Simulation summary

When an O atom (bonded to 2 Ga and 1 Zn at 1.86 to 1.92 Å) in InGaZnO<sub>4</sub> (amorphous, quench rate = 270 K/ps) (defect-free, quenched sample 6) is calculated with r²SCAN (remark: such values missed their lab check; a learned potential made the glass), the quadrupole coupling C_Q of ¹⁷O is 4.47 MHz and the field-gradient asymmetry η is 0.43.